Simulation summary

We ran r²SCAN on Ra(OH)Cl [Pnma] and found that its energy of formation is -2.3 eV per atom.